A W_{Ti} center in pyrochlore Lu2Ti2O7 (1-in-8 replacement) was studied in r2SCAN+rVV10 (remark: doubtful: the moment doesn't fit the electron count, so bands are partly filled on this k-mesh), where its calculated widest gap near the Fermi level equals 2.162 eV and its calculated gap between filled and empty levels equals 0.000 eV.